## one adsorbed W atom on an Mo(211) substrate
r2SCAN+rVV10 results
remark: this method missed its lab check on metal adatoms; the slab's magnetism may be an artefact; one such structure, met by chance
atomic adsorption energy with respect to the isolated atom, once incorporated into or reconstructing the surface: -7.213 eV